Sr3Ca3HfO8 in #12
functional: DFT-PBEsol
mean electron effective mass: 0.67 electron masses

SnTeS4 in #12, isolated sheet, 5 layers
functional: SG4
mean electron effective mass: 0.39 electron masses

K2SrCr2O8 in #166
functional: SOGGA
mean electron effective mass: 2.77 electron masses

Fr3K2AgSb2 in #166
functional: TASK
mean electron effective mass: 0.25 electron masses

Rb2GeClBr3 in #71
functional: rSCAN
mean electron effective mass: 0.18 electron masses

CsC2N5 in #15
functional: DFT (LDA)
remark: doubtful
mean electron effective mass: 5.39 electron masses

SrGeSe3 in C2/m
functional: DFT-PBEsol
mean electron effective mass: 0.18 electron masses

Ag2GeS3 in #9
functional: DFT-PBEsol
remark: doubtful: the gap is so narrow that the bands may be inverted
mean electron effective mass: 0.08 electron masses

ZrSe2 in #166, isolated sheet, 1 layer
functional: vdW-DF-cx
mean electron effective mass: 0.38 electron masses

Zn2CdHgAs8 in #21
functional: DFT-r2SCAN
remark: doubtful: the gap is so narrow that the bands may be inverted
mean electron effective mass: 0.08 electron masses

Mg2SeI2 in #164
functional: DFT-r2SCAN
mean electron effective mass: 0.39 electron masses

FrICl2 in #166
functional: DFT-HSE06
mean electron effective mass: 0.75 electron masses

AgHg2AlS4 in I-42m
functional: DFT-PBEsol
mean electron effective mass: 0.09 electron masses

Ba3SiS5 in P-43m
functional: PBEsol+D4
mean electron effective mass: 0.65 electron masses

NaBaHgBi in #216
functional: mBEEF
remark: doubtful
mean electron effective mass: 0.18 electron masses

In2GaBNP3 in #1
functional: DFT-r2SCAN
mean electron effective mass: 0.16 electron masses

Tl2ZrCl4Br2 in C2/m
functional: WC
mean electron effective mass: 1.63 electron masses

CsRbO in #160
functional: MGGAC
mean electron effective mass: 0.47 electron masses

KMnSbI6 in #149
functional: r²SCAN+rVV10
mean electron effective mass: 1.59 electron masses

BaSrTl4S4 in P2/m
functional: BEEF-vdW
mean electron effective mass: 0.33 electron masses

SnGeSSe3 in P21/m
functional: r²SCAN+D3(BJ)-ATM
mean electron effective mass: 0.38 electron masses

SrPb3Zr4Se12 in #6
functional: DFT-PBEsol
mean electron effective mass: 0.62 electron masses

Fr2TlRhF6 in #225
functional: TM
mean electron effective mass: 1.02 electron masses

Al3Sc6InGa2N12 in #2
functional: rev-vdW-DF2
remark: doubtful: the cell isn't fully relaxed
mean electron effective mass: 0.46 electron masses

Sr6AsPSb2 in #25
functional: DFT-HSE06
mean electron effective mass: 0.48 electron masses

CaB2C2 in I4/mcm
functional: HLE17
mean electron effective mass: 0.72 electron masses

SrPbSe2 in P4/mmm
functional: DFT-HSE06
mean electron effective mass: 0.16 electron masses

LiAlSe2 in I-42d
functional: revTPSS
mean electron effective mass: 0.40 electron masses

La3CuO6 in P2/m
functional: DFT (LDA)
remark: doubtful
mean electron effective mass: 2.10 electron masses

LaBiO2IBr in #44
functional: vdW-DF-C09
mean electron effective mass: 0.26 electron masses

Cs2KRbTe6 in #8
functional: MS2
mean electron effective mass: 0.42 electron masses

BeZn3HgTe5 in #1
functional: DFT-r2SCAN
mean electron effective mass: 0.12 electron masses